Calculated properties

Calculations on a 3-atom W cluster on Si(100)-(2×1), with one OH and one H on each dimer, and every OH on the same side of the row (lowest form found, including any reaction with the surface) with r2SCAN+rVV10 (remark: this method missed its lab check; may include a change of the surface itself; an atom lies within the surface; includes the cost of raising sunken adatoms to the surface; it reacts with the surface, and a lower structure may well be missing) yield a cluster binding energy per atom vs. separated adatoms on the surface (positive = bound) of 0.45 eV. With PW6B95-D3(BJ)//ωB97X-D3(BJ), we obtain for the homogeneous gas reaction HfF<sub>4</sub> + SiHCl → Hf(SiHClF)F<sub>3</sub> (bond insertion) (remark: the same calculation in ωB97M-V missed its lab check on transition metals' reaction enthalpies; an atom bridges the metal and another atom in the product) a heat of reaction ΔH at 298 K of -103.2 kJ/mol. With HSE06, we obtain for interstitial Ru in alpha-Al2O3 [R-3c] (charge +1, spin 1/2, about Ci symmetry, nucleus: O with 4 Al at 1.86 to 2.06 Å and 1 Ru at 2.23 Å, 2.23 Å from the atom with the most spin, mean of 2 alike) a smallest-magnitude principal value of the ¹⁷O hyperfine tensor of -83.9 MHz, an oxygen-17 hyperfine interaction tensor eigenvalue with the middle absolute value of -84.2 MHz, a principal component of A(¹⁷O) with the largest absolute value of -134 MHz and a core contribution to the ¹⁷O Fermi contact term of 12.4 MHz. With r2SCAN, we obtain for a Ga atom (bonded to 4 O; 3.76 Å from the defect) at interstitial H (charge +1; as a hydroxyl; nearest metals Ga at 2.3 Å, Ga at 2.4 Å, Ga at 2.6 Å, Ga at 3.3 Å and Ga at 3.3 Å) in amorphous ternary oxide containing gallium and zinc in a mole ratio of 2 to 1 (remark: such values missed their lab check; a learned potential made the glass; the sign means little, as η is near 1) a NQCC C_Q for Ga-71 of -16.6 MHz and an electric field gradient asymmetry parameter of 0.99. Calculations on atomic H on I-precovered Ir(111) (2.9 I/nm²) (simulation cell of 1.03 nm² in the surface plane) with r2SCAN+rVV10//rev-vdW-DF2 (remark: the same calculation in rev-vdW-DF2 missed its lab check on clean surfaces) yield a formation energy E<sub>f</sub> with respect to gaseous H<sub>2</sub> of -0.58 eV and a change in adsorption energy relative to the clean surface (positive = weaker binding) of 0.04 eV. Calculations on an O atom (neighbours Ga at 1.92 Å (which has 5 O), In at 2.11 Å (5 O), In at 2.23 Å (6 O), In at 2.40 Å (4 O); 2.73 Å from the defect) at an O vacancy (charge 0; the missing O was bonded to 2 In and 1 Ga; nearest metals Ga at 1.6 Å, In at 2.0 Å, In at 2.3 Å, In at 3.6 Å and In at 3.7 Å) in amorphous ternary oxide containing indium and gallium in a mole ratio of 1 to 1 (convolved with a 1 eV broadening function, energies calibrated on the observed peak of ZnO) with r2SCAN with a full core hole (remark: not checked against measurements; a learned potential made the glass) yield an O K-edge absorption cross section at the 1st of 2 peaks of 1.04 Mb and a σ<sub>abs</sub> at O K-edge peak 2 of 2 of 0.67 Mb. With rev-vdW-DF2, we obtain for the Ta(CH<sub>3</sub>)<sub>3</sub>Cl<sub>2</sub>* → Ta(CH<sub>2</sub>)(CH<sub>3</sub>)<sub>2</sub>Cl<sub>2</sub>* + H* step on Si-terminated TaSi<sub>2</sub>(10-12) at a CH<sub>3</sub> precoverage of 6.5 nm⁻² (simulation cell of 1.53 nm² in the surface plane) (remark: this method missed its lab check on clean surfaces' barriers; the surface itself rearranges; the layer rearranges into a higher form than its reference, and a lower one may exist; a lower path, on which other bonds change too, may exist; it binds differently on the clean surface) a difference in gas-referenced transition-state energy between the covered and clean surfaces (covered − clean) of 1.83 eV. With ωB97M-V//ωB97X-D3(BJ), we obtain for the gas-phase protolysis WOCl4 + CH3SH → WO(CH3S)Cl3 + HCl a κ<sub>Eck</sub> at 100 °C for the highest-lying TS of 1.3, a κ<sub>Eck</sub> at 200 °C for the highest-lying TS of 1.2, a κ<sub>Eck</sub> at 300 °C for the highest-lying TS of 1.1 and a κ<sub>Eck</sub> at 400 °C for the highest-lying TS of 1.1. Calculations on the product complex of the gas-phase ligand exchange In(CH3)F2 + Al(CH3)3 → In(CH3)2F + Al(CH3)2F (singlet) with r2SCAN-D4//ωB97X-D3(BJ) (remark: not checked against measurements) yield a ΔH(298 K) relative to separated reactants of -326.7 kJ/mol. With ωB97M-V/SMD//B3LYP-D4, we obtain for hydrolysis of the Ta–O bond in the Ta<sub>2</sub>O<sub>5</sub> cluster model TaO(OH)<sub>2</sub>-OTaO(OH)<sub>2</sub> by H2O in aqueous solution (hydrolysis in pure water, 4 additional explicit water molecules) (remark: this method missed its lab check; includes the metal's uptake of water; the metal may hold too few waters; forms with a further bridge, which can be much lower, were left out) an electronic energy of the pre-reaction complex with respect to the separated reactants of -169.5 kJ/mol, a transition-state electronic energy for Ta–O bond cleavage relative to separated reactants of -107.3 kJ/mol and a relative electronic energy of the product complex (separated reactants set to zero) of -130.6 kJ/mol. With ωB97M-V/SMD//B3LYP-D4 with no outer waters and a literature proton hydration energy, we obtain for the aqueous equilibrium [Pb(C6H6O7)(H2O)5] ⇌ [Pb(C6H5O7)(H2O)2]⁻ + 3 H2O + H⁺ (ligand, in any protonation state: citrate) (remark: this method missed its lab check; the method's mean absolute error on like measurements is 4.1 log units) a pKa value at 25 °C of -2.0 and a ΔG°_rxn(25 °C) of -11.3 kJ/mol. Calculations on the gas-phase protolysis Ni(tmeda)Cl2 + HN(CH3)2 → Ni(N(CH3)2)(tmeda)Cl + HCl (tmeda: tetramethylethylenediamine) with collision-limit rate theory on PBE0-D3(BJ)//ωB97X-D3(BJ) (remark: the same calculation in ωB97M-V missed its lab check on rates; no saddle was found, and the real rate may be far lower) yield a log10 of an upper limit on the rate constant (cm³ molecule⁻¹ s⁻¹) at 100 °C in the high-pressure limit of -31.4, a log10 of an upper limit on the rate constant (cm³ molecule⁻¹ s⁻¹) at 200 °C in the high-pressure limit of -27.0, a log10 of an upper limit on the rate constant (cm³ molecule⁻¹ s⁻¹) at 300 °C in the high-pressure limit of -24.1 and a log10 of an upper limit on the rate constant (cm³ molecule⁻¹ s⁻¹) at 400 °C in the high-pressure limit of -22.0. With r2SCAN+rVV10//rev-vdW-DF2, we obtain for the reaction Al(iPr-amd)I2* → Al(iPr-amd)I* + I* on Al/Cu-terminated θ-CuAl2(101) (iPr-amd: N,N'-diisopropylacetamidinate) (remark: this method puts whole depositions too far uphill) a surface reaction energy ΔE, each adsorbate in its own cell of -0.63 eV. Calculations on an O atom (bonded to 3 In and 1 Zn; 2.83 Å from the defect) at an O vacancy (charge 0; the missing O was bonded to 3 In; nearest metals In at 1.7 Å, In at 1.8 Å, In at 2.1 Å, In at 3.5 Å and In at 3.8 Å) in amorphous ternary oxide containing indium and zinc in a mole ratio of 5 to 1 with HSE06 on r2SCAN geometries (remark: such values missed their lab check; a learned potential made the glass; it may ionize in a larger cell) yield a ¹⁷O QCC (C_Q) of -3.43 MHz. Calculations on the B<sub>O</sub> defect in cubic lanthanum oxide with HSE06 (remark: a charge may not be stable; a further charge may be stable) yield a lowest stable charge state q of -3 e. Calculations on the aqueous conversion of [VO(C6H5O7)(OH)(H2O)]⁻ (distorted octahedral, singlet, ligand bound by 1 alcohol O and 2 carboxyl O, protonated at carboxyl O) to [VO2(C6H6O7)(H2O)]⁻ (trigonal bipyramidal, singlet, ligand bound by 1 alcohol O and 1 carboxyl O, protonated at carboxyl O ×2) (balanced by liquid water; ligand, in any protonation state: citrate) with r2SCAN-D4/SMD//B3LYP-D4 with no outer waters (remark: not checked against measurements) yield a standard Gibbs free energy change at 25 °C of 7.4 kJ/mol.